First-principles data

When wurtzite Al0.75Sc0.25N with Zn on 6.25% of the cation sites and compensating vacancies on 2.08% of the N sites (stress-free, one quasi-random Al33Sc12Zn3N47 cell) is calculated with DFT (r2SCAN) (remark: the same calculation in r2SCAN+rVV10 missed its lab check), the electromechanical coupling kt² is 13.3 %.
We ran r2SCAN+rVV10 on Sc-substituted wurtzite GaN (16.7% cation-site substitution) ((0001) film, 0% biaxial strain, one Ga40Sc8N48 SQS) (remark: not checked against measurements) and found that its electromechanical coupling kt² is 4.3 %.
When wurtzite AlN with O on 6.25% of the anion sites and compensating vacancies on 2.08% of the cation sites (stress-free, Al47N45O3 cell) is calculated with hybrid DFT (HSE06) (remark: the same calculation in r2SCAN+rVV10 missed its lab check), the electromechanical coupling kt² is 7.0 %.
When (Ca, Zr)-codoped w-GaN with Ca on 12.5% and Zr on 12.5% of cation sites (fully relaxed, single Ga36Ca6Zr6N48 SQS) is calculated with DFT (LDA) (remark: not checked against measurements), the electromechanical coupling kt² is 7.5 %.
When oxygen-deficient wurtzite Zn0.67Mg0.33O (6.25% of O sites vacant, no charge compensation) (fully relaxed, single Zn32Mg16O45 SQS) is calculated with DFT (r2SCAN) (remark: not checked against measurements), the electromechanical coupling kt² is 10.2 %.
We ran hybrid DFT (HSE06) on Y-doped wurtzite AlN with Y on 16.7% of cation sites, confined to alternate (0001) planes (supercell of Al40Y8N48, σij = 0 for all components) (remark: the same calculation in r2SCAN+rVV10 missed its lab check) and found that its electromechanical coupling kt² is 8.9 %.
We ran r2SCAN+rVV10 on Sc-substituted wurtzite AlN (12.5% cation-site substitution) (fully relaxed, single Al42Sc6N48 SQS) (remark: this method missed its lab check) and found that its electromechanical coupling kt² is 10.7 %.
We ran r2SCAN+rVV10 on wurtzite AlN with Mg on 25% of the cation sites and Sn on 25% of the cation sites (stress-free, one quasi-random Al24Mg12Sn12N48 cell) (remark: this method missed its lab check) and found that its electromechanical coupling kt² is 8.8 %.
When wurtzite-type Al0.75Sc0.25N containing Si at 6.25% of cation sites and charge-balancing cation vacancies at 2.08% of cation sites ((0001) film, -2% biaxial strain, one Al32Sc12Si3N48 SQS) is calculated with DFT (LDA) (remark: the same calculation in r2SCAN+rVV10 missed its lab check), the electromechanical coupling kt² is 10.6 %.
We ran hybrid DFT (HSE06) on wurtzite Zn0.67Mg0.33O with 4.17% of the anions replaced by S (fully relaxed, single Zn32Mg16O46S2 SQS) (remark: not checked against measurements) and found that its electromechanical coupling kt² is 10.9 %.
When Ca-substituted wurtzite ZnO (25% cation-site substitution) ((0001) film, +1% biaxial strain, one Zn36Ca12O48 SQS) is calculated with r2SCAN+rVV10 (remark: not checked against measurements), the electromechanical coupling kt² is 22.0 %.
We ran DFT (r2SCAN) on Y-substituted wurtzite GaN (33.3% cation-site substitution) ((0001) film, +1% biaxial strain, one Ga32Y16N48 SQS) (remark: not checked against measurements) and found that its electromechanical coupling kt² is 11.9 %.
We ran hybrid DFT (HSE06) on w-AlN with 16.7% B on the cation sublattice, ordered as complete columns parallel to c (supercell of Al40B8N48, σij = 0 for all components) (remark: the same calculation in r2SCAN+rVV10 missed its lab check) and found that its electromechanical coupling kt² is 6.5 %.
When Sc-substituted wurtzite AlN (4.17% cation-site substitution) (fully relaxed, single Al46Sc2N48 SQS) is calculated with DFT-PBEsol (remark: the same calculation in r2SCAN+rVV10 missed its lab check), the electromechanical coupling kt² is 8.7 %.
We ran DFT (r2SCAN) on (Ca, Hf)-codoped w-AlN with Ca on 8.33% and Hf on 8.33% of cation sites ((0001) film, 0% biaxial strain, one Al40Ca4Hf4N48 SQS) (remark: the same calculation in r2SCAN+rVV10 missed its lab check) and found that its electromechanical coupling kt² is 9.0 %.
We ran hybrid DFT (HSE06) on wurtzite Al0.67Sc0.33N with As on 4.17% of the anion sites (stress-free, one quasi-random Al32Sc16N46As2 cell) (remark: the same calculation in r2SCAN+rVV10 missed its lab check) and found that its electromechanical coupling kt² is 13.1 %.
When (B, Y)-codoped w-AlN with B on 16.7% and Y on 16.7% of cation sites (fully relaxed, single Al32B8Y8N48 SQS) is calculated with hybrid DFT (HSE06) (remark: the same calculation in r2SCAN+rVV10 missed its lab check), the electromechanical coupling kt² is 9.7 %.
When (Ca, Si)-codoped w-GaN with Ca on 16.7% and Si on 16.7% of cation sites ((0001) film, -2% biaxial strain, one Ga32Ca8Si8N48 SQS) is calculated with DFT-PBEsol (remark: not checked against measurements; functionals disagree widely), the electromechanical coupling kt² is 0.5 %.
When (Mg, Ti)-codoped w-AlN with Mg on 8.33% and Ti on 8.33% of cation sites ((0001) film, 0% biaxial strain, one Al40Mg4Ti4N48 SQS) is calculated with r2SCAN+rVV10 (remark: this method missed its lab check), the electromechanical coupling kt² is 10.0 %.
We ran hybrid DFT (HSE06) on (Zn, Si)-codoped w-AlN with Zn on 25% and Si on 25% of cation sites (fully relaxed, single Al24Zn12Si12N48 SQS) (remark: the same calculation in r2SCAN+rVV10 missed its lab check) and found that its electromechanical coupling kt² is 3.5 %.
We ran DFT (LDA) on wurtzite-type Al0.75Sc0.25N containing Si at 6.25% of cation sites and charge-balancing cation vacancies at 2.08% of cation sites (fully relaxed, single Al32Sc12Si3N48 SQS) (remark: the same calculation in r2SCAN+rVV10 missed its lab check) and found that its electromechanical coupling kt² is 19.4 %.
We ran hybrid DFT (HSE06) on Y-substituted wurtzite AlN (8.33% of all cation sites) with neighboring c-plane cation layers filled one by one (supercell of Al44Y4N48, σij = 0 for all components) (remark: the same calculation in r2SCAN+rVV10 missed its lab check) and found that its electromechanical coupling kt² is 8.0 %.
We ran DFT-PBEsol on Be-substituted wurtzite ZnO (25% cation-site substitution) ((0001) film, -1% biaxial strain, one Zn36Be12O48 SQS) (remark: not checked against measurements) and found that its electromechanical coupling kt² is 3.1 %.
When (Zn, Hf)-codoped w-GaN with Zn on 8.33% and Hf on 8.33% of cation sites (fully relaxed, single Ga40Zn4Hf4N48 SQS) is calculated with hybrid DFT (HSE06) (remark: not checked against measurements), the electromechanical coupling kt² is 3.7 %.